We ran GFN1-xTB (tight binding) on ordered Sn₀.₅Ge₀.₁₂₅Si₀.₃₇₅ in Pmm2, no. 25 (+2.4% biaxial strain in the (010) plane, other dimensions held) and found that its strain energy is 13.84 meV per atom and its ⟨σ∥⟩ (tension positive) is 3.173 GPa. We ran MACE-MPA-0 (machine-learned potential) on MnVP in P4/nmm, no. 129 (+2% biaxial strain in the (110) plane) and found that its strain energy is 12.49 meV per atom and its ⟨σ∥⟩ (tension positive) is 8.095 GPa. When 1T-SnSe2 in P-3m1 (+1.8% shear strain between [1-100] and [0001]) is calculated with LDA, the strain energy is 0.300 meV per atom and the tangential stress is 0.215 GPa. We ran PBEsol on Al₂InSc₂N₅ in R3̄m, no. 166 (-1% uniaxial strain along [0001]) and found that its strain energy is 1.390 meV per atom and its applied uniaxial stress (σ > 0 for tension) is -4.185 GPa. We ran PBE on Nb₂LiNaO₆ in R3, no. 146 (+0.5% biaxial strain in the (10-10) plane) and found that its strain energy is 0.216 meV per atom and its ⟨σ∥⟩ (tension positive) is 0.879 GPa. When ordered Sn₀.₂Si₀.₃Ge₀.₅ in R3m, no. 160 (+4.5% shear strain between [010] and [001]) is calculated with GFN1-xTB (tight binding), the strain energy is 4.320 meV per atom and the tangential stress is 1.225 GPa. When GaInNi₄Mn₂ in R3̄m, no. 166 (-3.6% uniaxial strain along [1-100], other dimensions held) is calculated with PBEsol (remark: doubtful), the strain energy is 15.82 meV per atom. We ran GFN1-xTB (tight binding) on SnSi₂Ge₃ in I4̄m2, no. 119 (+1.5% biaxial strain in the (001) plane) and found that its strain energy is 3.264 meV per atom and its ⟨σ∥⟩ (tension positive) is 1.395 GPa. When LiAg₅F₆ in P3̄m1, no. 164 (-2% biaxial strain in the (0001) plane) is calculated with PET-MAD-S 1.6 (machine-learned potential), the strain energy is 2.106 meV per atom and the ⟨σ∥⟩ (tension positive) is -1.361 GPa. When Ga8P7As in R3 (+2% biaxial strain in the (0001) plane) is calculated with GFN1-xTB (tight binding), the strain energy is 5.930 meV per atom and the ⟨σ∥⟩ (tension positive) is 2.162 GPa. We ran PBEsol+D3(BJ) on ordered Ba₀.₅Sr₀.₅Au₅ in P6/mmm, no. 191 (+1.6% uniaxial strain along [0001], other dimensions held) (remark: doubtful: it includes the strain energy of another functional's geometry) and found that its strain energy is 11.42 meV per atom. We ran MACE-MPA-0 (machine-learned potential) on CaHf2O5 in Cmcm (-0.75% biaxial strain in the (001) plane) and found that its strain energy is 1.461 meV per atom and its ⟨σ∥⟩ (tension positive) is -2.096 GPa. We ran MACE-MPA-0 (machine-learned potential) on Pt3PdSi2 in Amm2 (-2% biaxial strain in the (010) plane) and found that its strain energy is 6.108 meV per atom and its ⟨σ∥⟩ (tension positive) is -3.446 GPa. When AlBN2 in P3m1 (+4.5% biaxial strain in the (0001) plane) is calculated with PBE, the strain energy is 48.44 meV per atom and the ⟨σ∥⟩ (tension positive) is 19.54 GPa. When ordered Sn₀.₂₅Si₀.₇₅ in R3m, no. 160 (+4.5% biaxial strain in the (0001) plane) is calculated with LDA, the strain energy is 44.77 meV per atom and the ⟨σ∥⟩ (tension positive) is 6.393 GPa. When SnGeTi₂O₈ in Pmmm, no. 47 (+1.6% uniaxial strain along [001], other dimensions held) is calculated with rigid-ion Morse (force field), the strain energy is 3.659 meV per atom and the applied uniaxial stress (σ > 0 for tension) is 6.767 GPa.